DFT results

r2SCAN+rVV10 with HSE06 band edges predicts that a Ti$_3$O(0001) (P$\bar{3}$1c)/La$_2$O$_3$(0001) (P$\bar{3}$m1) stack (remark: this method failed a lab check: a barrier's change between two metals on one substrate) has a barrier height Φ$_{Bn}$ of 0.920 eV and a barrier height Φ$_{Bp}$ of 4.35 eV.
r2SCAN+rVV10 with HSE06 band edges predicts that Cmcm YGe3(010) on F-43m BP(100) (remark: this method failed a lab check: a barrier's change between two metals on one substrate) has a barrier height Φ$_{Bn}$ of 1.59 eV and a barrier height Φ$_{Bp}$ of 0.364 eV.
r2SCAN+rVV10 with HSE06 band edges gives P63/mmc Zr(10-10) on I4/mcm BaTe2(112) (remark: this method failed a lab check: a barrier's change between two metals on one substrate) a barrier height Φ$_{Bn}$ of 0.338 eV and a barrier height Φ$_{Bp}$ of 0.741 eV.
r2SCAN+rVV10 with HSE06 band edges predicts that Ag(111) in contact with rutile-type MgF$_2$(100) has a barrier height Φ$_{Bn}$ of 2.51 eV.
r2SCAN+rVV10 with HSE06 band edges gives a MgB$_2$(0001) (P6/mmm)/ZrO$_2$(100) (Pca2$_1$) stack (remark: this method failed a lab check: a barrier's change between two metals on one substrate) a barrier height Φ$_{Bn}$ of 1.59 eV and a barrier height Φ$_{Bp}$ of 3.92 eV.
r2SCAN+rVV10 with HSE06 band edges predicts that Fm-3m TiN(100) on R-3m Cs2O(0001) (remark: this method failed a lab check: a barrier's change between two metals on one substrate) has a barrier height Φ$_{Bn}$ of 1.66 eV and a barrier height Φ$_{Bp}$ of 0.609 eV.
r2SCAN+rVV10 with HSE06 band edges gives P63/mmc TaS2(0001) on Fm-3m LiI(110), fit 3 (remark: this method failed a lab check: a barrier's change between two metals on one substrate) a barrier height Φ$_{Bn}$ of 4.61 eV and a barrier height Φ$_{Bp}$ of 0.349 eV.
r2SCAN+rVV10 with HSE06 band edges gives Ir(111) in contact with olivine-type BeAl$_2$O$_4$(100) a barrier height Φ$_{Bn}$ of 5.67 eV.
r2SCAN+rVV10 with HSE06 band edges gives a NdCd(110) (Pm$\bar{3}$m)/PtS(101) (P4$_2$/mmc) stack (remark: this method failed a lab check: a barrier's change between two metals on one substrate; 4f levels left out) a barrier height Φ$_{Bn}$ of 0.524 eV and a barrier height Φ$_{Bp}$ of 1.04 eV.
r2SCAN+rVV10 with HSE06 band edges predicts that monolayer PdSe$_2$ in contact with Rh(111) (remark: the sheet didn't stay whole; this method failed a lab check: a barrier's change between two contacts, against spectra) has a barrier height Φ$_{Bn}$ of 1.02 eV and a barrier height Φ$_{Bp}$ of 1.23 eV.
r2SCAN+rVV10 with HSE06 band edges gives a Ta$_2$N(0001) (P$\bar{3}$1m)/Rb$_2$PtC$_2$(11$\bar{2}$0) (P$\bar{3}$m1) stack (remark: this method failed a lab check: a barrier's change between two metals on one substrate) a barrier height Φ$_{Bn}$ of 0.633 eV and a barrier height Φ$_{Bp}$ of 0.855 eV.
r2SCAN+rVV10 with HSE06 band edges gives TiAl(101) in contact with fluorite-type CaF$_2$(111) a barrier height Φ$_{Bn}$ of 2.74 eV.
r2SCAN+rVV10 with HSE06 band edges predicts that an Al(100) (Fm$\bar{3}$m)/YScO$_3$(001) (Pnma) stack, coincidence cell 4 (remark: this method failed a lab check: a barrier's change between two metals on one substrate) has a barrier height Φ$_{Bn}$ of 2.03 eV and a barrier height Φ$_{Bp}$ of 4.27 eV.
r2SCAN+rVV10 with HSE06 band edges predicts that Ni(001) in contact with thortveitite-type Sc$_2$Si$_2$O$_7$(111) has a barrier height Φ$_{Bn}$ of 2.47 eV.
r2SCAN+rVV10 with HSE06 band edges predicts that an Au(111) (Fm$\bar{3}$m)/InF$_3$(11$\bar{2}$0) (R$\bar{3}$c) stack, coincidence cell 3 (remark: this method failed a lab check: a barrier's change between two metals on one substrate) has a barrier height Φ$_{Bn}$ of 1.32 eV and a barrier height Φ$_{Bp}$ of 5.12 eV.
r2SCAN+rVV10 with HSE06 band edges gives Fm-3m Ag(110) on Fm-3m HfO2(110) (remark: this method failed a lab check: a barrier's change between two metals on one substrate) a barrier height Φ$_{Bn}$ of 2.29 eV and a barrier height Φ$_{Bp}$ of 3.14 eV.
r2SCAN+rVV10 with HSE06 band edges predicts that an ErAs(100) (Fm$\bar{3}$m)/SnO$_2$(110) (P4$_2$/mnm) stack (remark: this method failed a lab check: a barrier's change between two metals on one substrate; 4f levels left out) has a barrier height Φ$_{Bn}$ of -0.358 eV and a barrier height Φ$_{Bp}$ of 3.21 eV.
r2SCAN+rVV10 with HSE06 band edges predicts that an Au(110) (Fm$\bar{3}$m)/PdS$_2$(001) (Pbca) stack (remark: this method failed a lab check: a barrier's change between two metals on one substrate) has a barrier height Φ$_{Bn}$ of 0.310 eV and a barrier height Φ$_{Bp}$ of 0.596 eV.
r2SCAN with HSE06 band edges predicts that Au in contact with InP(110) (remark: this method failed a lab check: a barrier's change between two contacts on one III–V crystal; this method failed a lab check: a barrier's change between two nitrides or other such compounds on Si or Ge) has a barrier height Φ$_{Bn}$ of 0.528 eV and a barrier height Φ$_{Bp}$ of 0.808 eV. As measured, Au on InP has a Schottky barrier for electrons of 0.49 eV ((110) face, 300 K, n-type, chemically etched surface, I-V) and a Schottky barrier for holes of 0.81 eV ((100) face, 300 K, p-type, chemically etched surface, photoresponse).
r2SCAN with HSE06 band edges gives ErSb in contact with ZnS(001) (remark: this method failed a lab check: a barrier's change between two contacts on one III–V crystal; this method failed a lab check: a barrier's change between two nitrides or other such compounds on Si or Ge; 4f levels left out) a barrier height Φ$_{Bn}$ of 0.954 eV and a barrier height Φ$_{Bp}$ of 2.40 eV.
r2SCAN+rVV10 with HSE06 band edges predicts that Pt(111) in contact with Ga$_2$O$_3$(010) (β-gallia type) has a barrier height Φ$_{Bn}$ of 1.64 eV. When Pt on Ga2O3 (β) is measured, the Schottky barrier for electrons is 1.58 eV (single crystal, (010) face, 300 K, internal photoemission).
r2SCAN+rVV10 with HSE06 band edges predicts that Pm-3m CoGa(110) on F-43m BeTe(110) (remark: this method failed a lab check: a barrier's change between two metals on one substrate) has a barrier height Φ$_{Bn}$ of 1.04 eV and a barrier height Φ$_{Bp}$ of 1.35 eV.
r2SCAN+rVV10 with HSE06 band edges gives a Na(100) (Im$\bar{3}$m)/CaO(100) (Fm$\bar{3}$m) stack (remark: this method failed a lab check: a barrier's change between two metals on one substrate) a barrier height Φ$_{Bn}$ of 1.63 eV and a barrier height Φ$_{Bp}$ of 3.68 eV.
r2SCAN+rVV10 with HSE06 band edges gives Pd(111) in contact with A-type sesquioxide-type La$_2$O$_3$(0001) a barrier height Φ$_{Bn}$ of 2.95 eV.